First-principles data

PET-OMat-S (machine-learned potential) run on InB3N4 in P-6m2 (remark: without LO-TO splitting) finished: highest-frequency Γ mode without LO–TO splitting = 1228 cm-1
SevenNet-l3i5 (machine-learned potential) run on rhombohedral ZnCa₄O₅ in #166 (remark: without LO-TO splitting) finished: highest-frequency Γ mode without LO–TO splitting = 537 cm-1